The reaction Zr(NMe2)4 → Zr(NMe2)3* + NMe2* (Zr(NMe2)4 = tetrakis(dimethylamido)zirconium) at a full inhibitor layer of acetylacetone (enol) (bound by Hacac → C5H7O2* + ½ H2; 2.7 per nm²) on bare W(110) (1.48 nm² cell) was studied in rev-vdW-DF2//r2SCAN+rVV10 (remark: not checked against measurements; from a constrained structure, not a true saddle; the inhibitors move aside, over an unknown barrier), where its transition-state energy (relative to the separated reactants) equals 1.79 eV, its activation barrier (from the adsorbed state) equals 2.44 eV and its shift of the transition-state energy by the inhibitor (inhibited less uninhibited surface, each at its best site) equals 4.95 eV.

The reaction O-H* + SiHCl3 → O-SiHCl2* + HCl on amorphous Si2N2O slab bearing NH2 (1.7 nm⁻²), OH (3.4 nm⁻²) and NH (3.4 nm⁻²) (1.18 nm² cell) was studied in rev-vdW-DF2//r2SCAN+rVV10 (remark: r2SCAN+rVV10 missed its lab check on barriers; its edge-sharing tetrahedra may be unusually reactive; one patch of a glass that a learned potential made; the slab has a lower form), where its transition-state energy (relative to the separated reactants) equals -0.16 eV.

The reaction Si-O + H2 → Si-H + H-O of one molecule with one Si-O bond in OSG (SiCOH) with a Si-CH2-Si to Si-O-Si ratio of 1:3 (Si32C16O48H32 cell) (lowest found in a search over such bonds) was studied in rev-vdW-DF2 on r2SCAN+rVV10 geometries (remark: barely checked against measurements; the glass is a bond-switching model; probably about 0.2 eV too low, to judge by coupled cluster on molecules), where its transition-state energy (relative to the free gas and the empty glass) equals 2.10 eV.

The reaction MoO2Cl2 → MoOCl2* + O* at a full inhibitor layer of hexanethiol (bound by HexSH → C6H13* + S* + ½ H2; 2.6 per nm²) on clean Mo(110) (1.54 nm² cell) was studied in rev-vdW-DF2//r2SCAN+rVV10 (remark: not checked against measurements; from a constrained structure, not a true saddle; other bonds change too; the inhibitors move aside, over an unknown barrier), where its transition-state energy (relative to the separated reactants) equals -2.23 eV and its shift of the transition-state energy by the inhibitor (inhibited less uninhibited surface, each at its best site) equals 2.42 eV.

The reaction O-[C5H10F3Si]* + Ru(EtCp)2 → O-Ru(EtCp)* + [C5H10F3Si]EtCp (Ru(EtCp)2 = bis(ethylcyclopentadienyl)ruthenium) at a full inhibitor layer of (dimethylamino)dimethyl(3,3,3-trifluoropropyl)silane (bound by SiMe2(C2H4CF3)(NMe2) + H* → SiC5H10F3* + C2H7N; 0.7 per nm²) on SiOCH, modeled as methylated amorphous SiO2 with 2.8 Si-CH3 and 1.4 OH per nm² (1.45 nm² cell) was studied in HSE06-D3(BJ)//r2SCAN+rVV10 (remark: not checked against measurements; a higher saddle may lie on the way; from a constrained structure, not a true saddle; one patch of a glass that a learned potential made; the slab may have a lower form), where its transition-state energy (relative to the separated reactants) equals 2.73 eV and its activation barrier (from the adsorbed state) equals 3.53 eV.

Within rev-vdW-DF2//r2SCAN+rVV10, the reaction [C4H12NSi]* + MoCl5 → Cl* + [C4H12NSi]MoCl4* at a full inhibitor layer of (dimethylamino)trimethylsilane (bound by SiMe3(NMe2) → SiC4H12N* + CH3*; 0.9 per nm²) on bare a-Al2O3 (1.11 nm² cell) (remark: not checked against measurements; from a constrained structure, not a true saddle; one patch of a glass that a learned potential made; the true top may be higher) is found to have a transition-state energy (relative to the separated reactants) of 0.37 eV and an activation barrier (from the adsorbed state) of 1.65 eV.

Within r2SCAN+rVV10, the reaction Si-H + H2 → Si-H + H2 of one molecule with one Si-H bond in a-Si:H with C_H = 10 at.% (simulation cell: H12Si108) (at one 1.49 Å bond picked as typical, with the attacked Si bonded to 1 H and 3 Si, and the leaving H to 1 Si) (remark: barely checked against measurements; a learned potential made the glass; other bonds change too; some cells of the glass have a lower form; probably about 0.2 eV too low, to judge by coupled cluster on molecules) is found to have a transition-state energy (relative to the free gas and the empty glass) of 2.50 eV.

Within r2SCAN+rVV10, the reaction HfCl4 → HfCl3* + Cl* at a full inhibitor layer of (dimethylamino)trimethylsilane (bound by SiMe3(NMe2) → SiC5H14N* + ½ H2; 1.9 per nm²) on bare Ru(0001) (1.57 nm² cell) (remark: not checked against measurements; the inhibitors move aside, over an unknown barrier; the top may be a constrained point on the way into the layer) is found to have a transition-state energy (relative to the separated reactants) of 0.06 eV and a shift of the transition-state energy by the inhibitor (inhibited less uninhibited surface, each at its best site) of 2.88 eV.

Within RPBE//r2SCAN+rVV10, the reaction O-H* + Ru(tmm)(CO)3 → O-Ru(CO)3(tmm·H)* (Ru(tmm)(CO)3 = tricarbonyl(trimethylenemethane)ruthenium) on disordered RuO2 layer on Ru(0001), with 3.8 OH per nm² (a model of ruthenium's native oxide) (1.57 nm² cell) (remark: r2SCAN+rVV10 missed its lab check on barriers; a lower path may exist; its electronic state is in doubt; one patch of a glass that a learned potential made) is found to have a transition-state energy (relative to the separated reactants) of 1.57 eV.

The reaction MoOF4 → MoOF3* + F* at a full inhibitor layer of acetylacetone (enol) (bound by Hacac → C5H7O2* + ½ H2; 3.4 per nm²), less one molecule per cell, on bare TiN(100) (1.78 nm² cell) was studied in rev-vdW-DF2//r2SCAN+rVV10 (remark: not checked against measurements; its electronic state is in doubt), where its transition-state energy (relative to the separated reactants) equals -2.68 eV, its shift of the transition-state energy by the inhibitor (inhibited less uninhibited surface, each at its best site) equals 0.56 eV and its reaction energy (from the separated reactants to the adsorbed products) equals -4.57 eV.

Within rev-vdW-DF2//r2SCAN+rVV10, the reaction [C5H5N]H* + Ru(EtCp)2 → [C5H5N]Ru(EtCp)* + EtCpH (Ru(EtCp)2 = bis(ethylcyclopentadienyl)ruthenium) at a full inhibitor layer of pyridine (bound by pyridine + H* → C5H6N*; 1.4 per nm²) on amorphous TiO2 with 4.1 OH/nm² (1.46 nm² cell) (remark: not checked against measurements; one patch of a glass that a learned potential made; the reference layer relaxed to a lower form) is found to have a transition-state energy (relative to the separated reactants) of 1.76 eV, an activation barrier (from the adsorbed state) of 2.59 eV, a reaction energy (from the separated reactants to the adsorbed products) of 0.12 eV and a reaction energy (from the separated reactants to the separated products) of 0.80 eV.

Within r2SCAN+rVV10, the reaction [C5H7O2]* + HfI4 → I* + [C5H7O2]HfI3 at a full inhibitor layer of acetylacetone (enol) (bound by Hacac + NH2* → C5H7O2* + NH3; 3.4 per nm²), less one molecule per cell, on amorphous Si3N4 film surface with NH2 and NH site densities of 4.3 and 4.3 nm⁻², respectively (1.16 nm² cell) (remark: not checked against measurements; its edge-sharing tetrahedra may be unusually reactive; one patch of a glass that a learned potential made; the slab has a lower form) is found to have a transition-state energy (relative to the separated reactants) of 0.46 eV, an activation barrier (from the adsorbed state) of 2.12 eV, a reaction energy (from the separated reactants to the adsorbed products) of -1.35 eV and a reaction energy (from the separated reactants to the separated products) of -0.52 eV.

Within rev-vdW-DF2 on r2SCAN+rVV10 geometries, the reaction Si-O + HBr → Si-Br + H-O of one molecule with one Si-O bond in phosphosilicate glass with one P to eight Si (modelled as Si32P4O74) (mean over 3 typical bonds) (remark: barely checked against measurements; the glass is a bond-switching model; probably about 0.2 eV too low, to judge by coupled cluster on molecules; at some sites the attacked bond doesn't fully break) is found to have a transition-state energy (relative to the free gas and the empty glass) of 1.77 eV and an activation barrier (from the molecule's lowest state beside the bond) of 1.57 eV.

Within HSE06-D3(BJ)//r2SCAN+rVV10, the reaction Si-H* + Ru(tmm)(CO)3 → Si-Ru(CO)3(tmm·H)* (Ru(tmm)(CO)3 = tricarbonyl(trimethylenemethane)ruthenium) at a full inhibitor layer of butylphosphonic acid (bound by BuPO3H2 + H* → PC4H10O3* + H2; 5.1 per nm²), less one molecule per cell, on H/Si(100)-(2×1) at one H per dimer atom (1.18 nm² cell) (remark: not checked against measurements; a surface atom is drawn up, over an unknown barrier; from a constrained structure, not a true saddle; other bonds change too) is found to have a transition-state energy (relative to the separated reactants) of 5.79 eV, an activation barrier (from the adsorbed state) of 6.33 eV and a shift of the transition-state energy by the inhibitor (inhibited less uninhibited surface, each at its best site) of 4.69 eV.

Within rev-vdW-DF2 on r2SCAN+rVV10 geometries, the reaction Mg-O + H2O → Mg-OH + H-O of one molecule with one Mg-O bond in CaMgSi2O6 glass (at one 1.91 Å bond picked as typical, with the attacked Mg bonded to 4 O, and the leaving O to 1 Si, 1 Mg and 1 Ca at angles of 98° and 142° to the bond) (remark: barely checked against measurements; a learned potential made the glass; other bonds change too; probably about 0.2 eV too low, to judge by coupled cluster on molecules; the search is unsure in glasses with a metal; the attacked bond doesn't fully break) is found to have a transition-state energy (relative to the free gas and the empty glass) of 1.37 eV.

The reaction O-[C3H9Si]* + Hf(NMe2)4 → O-Hf(NMe2)3* + [C3H9Si]NMe2 (Hf(NMe2)4 = tetrakis(dimethylamido)hafnium) at a full inhibitor layer of (dimethylamino)trimethylsilane (bound by SiMe3(NMe2) + H* → SiC3H9* + C2H7N; 2.7 per nm²), less one molecule per cell, on amorphous WO3 with 4.1 × 10¹⁴ OH/cm² (model of W native oxide) (1.46 nm² cell) was studied in HSE06-D3(BJ)//r2SCAN+rVV10 (remark: not checked against measurements; from a constrained structure, not a true saddle; one patch of a glass that a learned potential made; the constraint may raise the top), where its transition-state energy (relative to the separated reactants) equals 1.68 eV and its activation barrier (from the adsorbed state) equals 2.56 eV.

The reaction CoCp2 → Co(C5H5)* + C5H5* (CoCp2 = bis(cyclopentadienyl)cobalt) at a full inhibitor layer of acetylacetone (enol) (bound by Hacac → C5H7O2* + ½ H2; 2.7 per nm²), less one molecule per cell, on clean Cu(111) (1.48 nm² cell) was studied in optB88-vdW//r2SCAN+rVV10 (remark: not checked against measurements; an unconfirmed saddle; the inhibitors move aside, over an unknown barrier), where its transition-state energy (relative to the separated reactants) equals 0.63 eV, its activation barrier (from the adsorbed state) equals 1.87 eV and its shift of the transition-state energy by the inhibitor (inhibited less uninhibited surface, each at its best site) equals 0.01 eV.

Within r2SCAN+rVV10, the reaction HfCpCl3 → Hf(C5H5)Cl2* + Cl* (HfCpCl3 = trichloro(cyclopentadienyl)hafnium) on amorphous Ta2O5 with 4.7 OH/nm² (1.27 nm² cell) (remark: this method missed its lab check on barriers; one patch of a glass that a learned potential made; the saddle may be that of another motion; the slab has a lower form) is found to have a transition-state energy (relative to the separated reactants) of -1.05 eV.

The reaction [C2H5O]* + HfCp(NMe2)3 → NMe2* + [C2H5O]Hf(C5H5)(NMe2)2 (HfCp(NMe2)3 = (cyclopentadienyl)tris(dimethylamido)hafnium) at a full inhibitor layer of ethanol (bound by EtOH + OH* → C2H5O* + H2O; 5.9 per nm²) on amorphous HfO2 with 6.7 OH/nm² (1.19 nm² cell) was studied in HSE06-D3(BJ)//r2SCAN+rVV10 (remark: not checked against measurements; a higher saddle may lie on the way; from a constrained structure, not a true saddle; one patch of a glass that a learned potential made; the constraint may raise the top), where its transition-state energy (relative to the separated reactants) equals 2.55 eV and its activation barrier (from the adsorbed state) equals 3.40 eV.

The reaction Cl* + Ge2H6 → H* + GeH2(GeH3)Cl on Si0.5Ge0.5(100)-(2×1), with one Cl on each dimer atom (1.22 nm² cell) was studied in rev-vdW-DF2//r2SCAN+rVV10 (remark: r2SCAN+rVV10 missed its lab check on barriers; a lower path may exist; one random arrangement of the alloy), where its transition-state energy (relative to the separated reactants) equals 1.04 eV.

The reaction O-H* + Hf(NMe2)4 → O-Hf(NMe2)3* + HNMe2 (Hf(NMe2)4 = tetrakis(dimethylamido)hafnium) at a full inhibitor layer of butanethiol (bound by BuSH + OH* → C4H9S* + H2O; 3.0 per nm²) on monoclinic ZrO2(-111), hydroxylated (4.5 bridging OH per nm²) (1.33 nm² cell) was studied in optB88-vdW//r2SCAN+rVV10 (remark: not checked against measurements), where its transition-state energy (relative to the separated reactants) equals 0.23 eV, its activation barrier (from the adsorbed state) equals 1.52 eV, its shift of the transition-state energy by the inhibitor (inhibited less uninhibited surface, each at its best site) equals 2.45 eV, its reaction energy (from the separated reactants to the adsorbed products) equals -0.71 eV and its reaction energy (from the separated reactants to the separated products) equals -0.65 eV.

The reaction Si-N + HF → Si-F + H-N of one molecule with one Si-N bond in amorphous SiBCN network in which 8% of the atoms are hydrogen (simulation cell Si28B24N54C8H10) (at one 1.86 Å bond picked for a low transition state, with the attacked Si bonded to 3 N and 1 C, and the leaving N to 3 Si at angles of 107° and 119° to the bond) was studied in PBE0-D3(BJ) on r2SCAN+rVV10 geometries (remark: barely checked against measurements; the glass is a bond-switching model; this glass's gap and easiest reactions may be those of defects; probably about 0.2 eV too low, to judge by coupled cluster on molecules; the attacked bond doesn't fully break), where its transition-state energy (relative to the free gas and the empty glass) equals -0.61 eV and its activation barrier (from the molecule's lowest state beside the bond) equals 0.21 eV.

Within rev-vdW-DF2 on r2SCAN+rVV10 geometries, the reaction Si-O + NH3 → Si-NH2 + H-O of one molecule with one Si-O bond in methyl-terminated OSG (SiCOH) with Me/Si = 1.0 (Si22C22O33H66 cell) (at one 1.63 Å bond picked as typical, with the attacked Si bonded to 3 O and 1 C, and the leaving O to 2 Si at an angle of 133° to the bond) (remark: barely checked against measurements; the glass is a bond-switching model; probably about 0.2 eV too low, to judge by coupled cluster on molecules) is found to have a transition-state energy (relative to the free gas and the empty glass) of 1.45 eV and an activation barrier (from the molecule's lowest state beside the bond) of 1.51 eV.

The reaction Hf-O + H2O → Hf-OH + H-O of one molecule with one Hf-O bond in Hf2Si2O5N2 glass (at one 1.89 Å bond picked as typical, with the attacked Hf bonded to 3 O and 2 N, and the leaving O to 1 Si and 1 Hf at an angle of 157° to the bond) was studied in r2SCAN on r2SCAN+rVV10 geometries (remark: barely checked against measurements; a learned potential made the glass; probably about 0.2 eV too low, to judge by coupled cluster on molecules; the search is unsure in glasses with a metal; the attacked bond doesn't fully break), where its transition-state energy (relative to the free gas and the empty glass) equals 1.21 eV and its activation barrier (from the molecule's lowest state beside the bond) equals 1.49 eV.